Calculated properties

Calculations on Sr2NiIr3Si4 (P-4m2) with DFT (r2SCAN) (remark: metallic, and in good metals electrons carry most of the heat) yield a bulk over shear modulus of 3.15, a longitudinal sound speed of 4.65 km/s, a transverse sound speed of 2.20 km/s, a mean sound speed of 2.47 km/s, a Debye temperature of 284 K and a minimum lattice thermal conductivity of 0.75 W/(m K).
With r²SCAN + spin-orbit coupling, we obtain for LaFe2Al (R3m) an orbital moments (spins along c, La) of -0.013 μB, an orbital moments (spins along c, Al) of -0.004 μB, an orbital moments (spins along a, La) of -0.014 μB and an orbital moments (spins along a, Al) of -0.002 μB.
Calculations on the 197Au Mössbauer spectrum of Sr2NiAuAs2 (P-6m2) with DFT (r2SCAN) yield a quadrupole splitting (Au) of 4.77 mm/s, a field gradient Vzz (Au) of 45.0 ×10²¹ V/m² and a field gradient's asymmetry (Au) of 0.00.
Calculations on ordered W0.875Mo0.125Se2 (P-6m2) with r²SCAN + spin-orbit coupling (remark: The undoped crystal's own electrons and holes change the coefficient by 10 μV/K or more up to 10¹⁸ per cm³ at 900 K, and the second set's often at heavier doping and lower temperature too. Those values hang on the gap, and on giving electrons and holes the same relaxation time. r2SCAN usually makes a gap too narrow. HSE06 gives these bands a gap of 1.40 eV) yield a undoped Seebeck coefficient (600 K) of -95 μV/K and a undoped Seebeck coefficient (900 K) of -63 μV/K.